Calculated properties

reaction Pt(MeCp)(CH3)3* + O* → Pt(MeCp)(CH2)(CH3)2* + OH* on Pt(111) by rev-vdW-DF2 (remark: this method missed its lab check) -> activation energy relative to the separately adsorbed reactants 1.38 eV
elementary step CH₃CH* + O* → CH₃C* + OH* on Ru(0001) by optB88-vdW//rev-vdW-DF2 (remark: the same calculation in rev-vdW-DF2 missed its lab check) -> activation energy relative to the separately adsorbed reactants 1.59 eV
the reaction cyclo[C(CCH)CHCH(O)CHCHCH]* + O* → cyclo[C(CC)CHCH(O)CHCHCH]* + OH* on Mo(111) by rev-vdW-DF2 (remark: this method missed its lab check) -> activation energy relative to the separately adsorbed reactants 1.08 eV
the reaction Al(CH3CH(CH2)CH3)* + H* → Al* + CH3CH(CH3)CH3* on Al/Ir-terminated IrAl(110) by rev-vdW-DF2 (remark: this method missed its lab check) -> activation energy relative to the separately adsorbed reactants 1.82 eV
the reaction Nb(CH3)* + H* → Nb* + CH4* on Si-terminated NbSi2(10-12) by r2SCAN+rVV10//rev-vdW-DF2 (remark: the same calculation in rev-vdW-DF2 missed its lab check; the surface itself rearranges; the saddle is only one stage's, and another may be higher; DFT didn't follow the whole path) -> activation energy relative to the separately adsorbed reactants 0.97 eV
reaction Ir(EtCp)(CO)2* + O* → Ir(EtCp)(CO)* + CO2* on Ir(111) by rev-vdW-DF2 (remark: this method missed its lab check; only an estimate, as no saddle converged) -> activation energy relative to the separately adsorbed reactants 0.64 eV
the reaction Al(CH3)3* + TiI4* → Al(CH3)3I* + TiI3* on Al-terminated γ-TiAl(110) by RPBE//rev-vdW-DF2 (remark: may include the slab's own magnetism; an adsorbed state has a lower form, perhaps behind a barrier; the saddle is only one stage's, and another may be higher; DFT didn't follow the whole path; the top lies below the separated reactants or products) -> activation energy relative to the separately adsorbed reactants -0.37 eV
TaF₅ + SiCl₃ → TaF₄ + SiCl₃F reaction with all species adsorbed on Si-terminated TaSi₂(101̄2) by r2SCAN+rVV10//rev-vdW-DF2 (remark: the same calculation in rev-vdW-DF2 missed its lab check; further bonds break past the saddle) -> activation energy relative to the separately adsorbed reactants 0.80 eV
AlBr + H → Al + HBr (all species adsorbed on Al-terminated Al₃Ti(110)) by RPBE//rev-vdW-DF2 (remark: only an estimate, as no saddle converged) -> activation energy relative to the separately adsorbed reactants 1.77 eV
reaction Cu(P(CH3)3)(acac)* + O* → Cu(CH3C(O)CHC(CH2)O)(P(CH3)3)* + OH* on Cu(111), acac: acetylacetonate by r2SCAN+rVV10//rev-vdW-DF2 (remark: the same calculation in rev-vdW-DF2 missed its lab check) -> activation energy relative to the separately adsorbed reactants 0.42 eV
elementary step CH₃OH* + Cl* → CH₃O* + HCl* on Rh(211) by optB88-vdW//rev-vdW-DF2 (remark: the same calculation in rev-vdW-DF2 missed its lab check; freeing the products takes more than this barrier; only an estimate, as no saddle converged; a reactant or product has no intact minimum) -> activation energy relative to the separately adsorbed reactants 1.29 eV
reaction Ni(CH2CHCH2)(Cp)* + H* → Ni(CH2CHCH2)* + CpH* on Ni(111) by r2SCAN+rVV10//rev-vdW-DF2 (remark: the same calculation in rev-vdW-DF2 missed its lab check; the path may rise further; a lower path, on which other bonds change too, may exist; only an estimate, as no saddle converged) -> activation energy relative to the separately adsorbed reactants 0.56 eV